TaW4Ru (Cmm2) was studied in PBEsol+SOC (remark: doubtful: it includes the strain energy of another functional's geometry), where its energy of formation equals 0.03 eV/atom. Within AM05, Mg3ZnSe4 (P4/mmm) is found to have a volume of 20.2 Å³/atom.